DFT results

compound  space group  case  method  remark  result
InGa3Se4  #8  -1.6% biaxial strain in the (100) plane  optB88-vdW  -  electron effective mass m* 0.12 m0
Ge2ZrHfO6  #123  -  PBE  -  calculated density 6.068 g/cc; mean nearest-neighbour distance 2.227 angstrom; unit-cell edge length a 4.119 angstrom; c-axis lattice parameter 8.241 angstrom; average Ge-site bond length (12 nearest neighbors) 2.913 angstrom
MoGa2B2  Imm2  -  PBE  -  calculated density 6.682 g/cc; mean nearest-neighbour distance 2.040 angstrom; unit-cell edge length a 3.241 angstrom; lattice parameter b 7.045 angstrom; c-axis lattice parameter 5.595 angstrom; average Mo-site bond length (10 nearest neighbors) 2.531 angstrom
GaP  -  two-dimensional crystal  HSE06  -  electron affinity 3.56 eV
SbBiCl4I4  Pmmm  -  PBE+D3(BJ)  -  calculated electronic band gap 0.00 eV
SiGe  #166  -  LAK  -  calculated smallest direct gap 1.185 eV
ScInN2  #166  +1% biaxial strain in the (10-10) plane  PBEsol  -  min. optical phonon freq. at Γ (imag. as negative) 125.5 cm^-1
HfTiO4  Pc  -  PBE  doubtful: the result may have an error that comes from the set-up or the analysis  largest O–ligand distance in the first coordination shell 2.181 angstrom
Pb2ScNbO6  #38  +1.5% uniaxial strain along [100], other dimensions held  PBEsol  -  orientationally averaged effective hole mass (harmonic average) 0.597 m0; E_strain 1.821 meV per atom; axial stress under uniaxial loading (tensile positive) 3.239 GPa
VHf2TaO8  #10  -  PBE  -  E_form -2.99 eV atom⁻¹
Ga4Sb3Bi  #215  +0.8% biaxial strain in the (001) plane  LDA  -  electronic density of states near the Fermi level (within about 0.2 eV) 0.026 states/eV per atom
RuIn3  #136  +1.5% uniaxial strain along [001]  r2SCAN  -  calculated smallest direct gap 0.775 eV
SnSi4C5  #160  -  HSE06  -  calculated smallest direct gap 3.387 eV
VTaSe4  #187  -0.8% biaxial strain in the (0001) plane  PBE+D3(BJ)  -  out-of-plane strain normal to (0001) 0.396 %
GaTe  -  sheet, -1% biaxial strain in its plane  PET-MAD-S 1.6 (machine-learned potential)  without LO-TO splitting  highest optical phonon frequency at Γ 292 cm^-1
InAl2Sb3  #156  at 4.5 GPa  MACE-MPA-0+D3(BJ) (machine-learned potential)  -  min. optical phonon freq. at Γ (imag. as negative) 30.45 cm^-1